[harmonic transition-state theory on RPBE//rev-vdW-DF2] the reaction Ru(C6H6)(chd)* → Ru(C6H6)* + chd* on Ru(10-15) precovered with 5.9 O per nm², 1.69 nm² cell, chd: 1,3-cyclohexadiene (remark: the barrier may be far too high, as the path may not begin at the reactant's lowest pose; the layer rearranges into a higher form than its reference, and a lower one may exist; the search may have missed a lower arrangement of the layer; no saddle was found on the path; may be too fast, as any rise to the separated fragments isn't counted): base-10 logarithm of the reaction probability per incident gas molecule at 300 °C, if not blocked by the layer = -5.3
[harmonic transition-state theory on rev-vdW-DF2] reaction Mo((CH3)3CN)2(N(CH3)2)2* → Mo((CH3)3CN)(N(CH3)2)2* + (CH3)3CN* on Mo(321) precovered with 1.8 (CH3)3CN per nm², 1.67 nm² cell (remark: this method missed its lab check on clean surfaces' barriers; may be too fast, as any rise to the separated fragments isn't counted): base-10 logarithm of the reaction probability per incident gas molecule at 300 °C, if not blocked by the layer = 0.0
[harmonic transition-state theory on optB88-vdW//rev-vdW-DF2] reaction Ir(EtCp)(chd)* → Ir(cyclo[CH2CHCHCHCHCH])(EtCp)* + H* on Ir(211) precovered with 7.7 NH per nm², 1.82 nm² cell, chd: 1,3-cyclohexadiene (remark: the same calculation in rev-vdW-DF2 missed its lab check on clean surfaces' barriers; may be too fast, as any rise to the separated fragments isn't counted): base-10 logarithm of the reaction probability per incident gas molecule at 300 °C, if not blocked by the layer = 0.0